Compound	Symmetry	System	Method	Remark	Result
MnBr2	P63mc	2D form, 2L	LDA	-	maximum local spin moment 4.276 μ_B; magnetocrystalline anisotropy K per atom (K > 0 for an easy axis) 0.017 meV atom⁻¹; MCA energy per film area (positive: easy axis, negative: easy plane) 0.132 mJ/m²; orbital part of the moment on the most strongly magnetic element 0.017 μ_B
AgFeS2	I-42d	-	r²SCAN+rVV10	-	maximum local spin moment 3.473 μ_B
RbKAuSb	P21/m	v(K)[0], supercell size: 32 atoms	r²SCAN+D4	doubtful: the result may have an error that comes from the set-up or the analysis	maximum local spin moment 0.091 μ_B
TlCrOsO6	P312	-	HISS	-	maximum local spin moment 2.400 μ_B
Fe2P2O7	P21/c	(010) surface, 9.8 Å film	GAM	-	maximum local spin moment 3.644 μ_B
Eu2CN2Cl2	C2/m	(100) surface, 9.4 Å slab	LDA+U	-	maximum local spin moment 6.757 μ_B
NaMn3O6	C2/m	-	r²SCAN+rVV10	-	maximum local spin moment 2.381 μ_B
Cu2FeSiSe4	Fmm2	-	vdW-DF2	-	maximum local spin moment 2.963 μ_B
Pd2Co2Ni2Ge3	Amm2	-	r²SCAN	-	maximum local spin moment 1.465 μ_B
RbCaVCl6	P312	-	LDA+U	-	maximum local spin moment 1.981 μ_B
NiRhF6	P312	-	HISS	-	maximum local spin moment 1.805 μ_B
MnFe2Co4Pd2	P3m1	Ga substituting for Co (next to 9 Co and 3 Pd), 6.25% Ga	GGA-PBEsol	doubtful	maximum local spin moment 2.658 μ_B
Sr2Ru3O8	C2/m	(110) surface, 16.2 Å slab	HSE	-	maximum local spin moment 1.380 μ_B
RuNbO4	I41md	-	HISS	-	maximum local spin moment 0.721 μ_B
SrAgCrTe3	P21/m	(001) surface, 9.4 Å slab	optB88-vdW	-	maximum local spin moment 3.627 μ_B
U2O2Te	I4/mmm	(101) surface, 3.7 Å film	GGA-PBEsol	-	maximum local spin moment 1.980 μ_B